DFT results

Compound, Symmetry, System, Theory, Remark, Defect formation energy [eV]
Ti8Sn, I4/mmm, "neutral Ti vacancy (next to 2 Sn and 10 Ti), 27-atom cell, Ti-rich", HSE06 hybrid DFT, doubtful: it includes the strain energy of another functional's geometry, 1.82